Task: estimate the r2SCAN result for C1 Ga2 Ru2 Y2 [C2/m].
Answer: density of states at the Fermi energy 0.38 per eV per atom

Q: What does r2SCAN give for Ga3 V8 [C2/m] (remark: metallic, and in good metals electrons carry most of the heat)?
A: The bulk-to-shear modulus ratio is 1.77, the longitudinal wave speed c_L is 6.07 km/s, the speed of sound (transverse waves) is 3.45 km/s, the mean sound velocity v_m is 3.83 km/s, the characteristic Debye temperature Θ is 477 K and the κ_min is 1.3 W/m-K.

Q: What does r2SCAN give for Ba6NiIn2 [P21/c]?
A: The mean Bader charge on barium atoms is 0.94 e, the mean Bader charge on nickel atoms is -1.40 e and the mean Bader charge on indium atoms is -2.00 e.

Task: estimate the r2SCAN result for Ba1 Ge2 Ni3 [C2/m].
Answer: imaginary dielectric function ε_2 (interband only) at 0.5 eV 89, imaginary dielectric function ε_2 (interband only) at 0.75 eV 48, imaginary dielectric function ε_2 (interband only) at 1 eV 28, imaginary dielectric function ε_2 (interband only) at 1.25 eV 23, imaginary dielectric function ε_2 (interband only) at 1.5 eV 17 and imaginary dielectric function ε_2 (interband only) at 2 eV 11

Q: What does r2SCAN+rVV10 give for C₁₁H₁₉ClN₂Pd [P1̄]?
A: The mean atomic volume is 9 A^3/atom.

Q: What does r2SCAN+rVV10 give for Br2 H1 Sc1 [P6₃/mmc]?
A: The formation energy per atom is -1.5 eV/atom.

Task: estimate the r2SCAN+SOC result for Sc3Zr3MnSb2 [P-62m].
Answer: magnetocrystalline anisotropy constant -0.22 MJ/m³, E_MAE -0.27 meV per magnetic atom and μ₀M_spin 0.07 T

Task: estimate the r2SCAN result for Ga3 Mg3 Zr2 [Pmmm].
Answer: orbital-resolved DOS at E_F for Zr 4d (eV⁻¹ per Zr atom) 0.87, orbital-resolved DOS at E_F for Ga 4s (eV⁻¹ per Ga atom) 0.015 and orbital-resolved DOS at E_F for Ga 4p (eV⁻¹ per Ga atom) 0.19